polar orthorhombic (Pca21) ZrO2 with Ga on 3.12% of the cation sites and Ta on 3.12% of the cation sites, stress-free, one quasi-random Zr30GaTaO64 cell, single domain, axis 1 the long one and 3 along the polarization as counted from fluorite by r²SCAN+rVV10 (remark: not checked against measurements) => piezoelectric constant e33 -1.79 C/m², piezoelectric constant e31 -2.10 C/m², piezoelectric constant e32 -2.09 C/m², piezoelectric constant e15 -0.31 C/m², piezoelectric constant e24 0.78 C/m²